First-principles data

Compound	Case	Functional	Remark	Mean internuclear distance r of the bonds taking part in the stretch [Å]	Cartesian force constant of the bonded pair projected onto the bond axis [eV/Å²]
alpha-cristobalite SiO₂ (101) surface carrying 4.9 × 10¹⁴ single silanols/cm²	band of the O-H stretch of OH bonded to Si (one mode per cell) at the reacting site after the step O-HfCl3* + MeNH2 → O-HfCl2(NHMe)* + HCl (earlier: HfCl4 binds at O-H and loses Cl as HCl), in-plane cell area of 1.6 nm²	r²SCAN+rVV10	the product may have lower forms	0.961	50.1